DFT results

SrCaCoMoO6 [P42/m] | GAM | density of states within about 0.4 eV of the Fermi level 0.314 states/eV per atom | spin polarisation near the Fermi level -99.24 % | largest spin moment on one atom 2.645 μB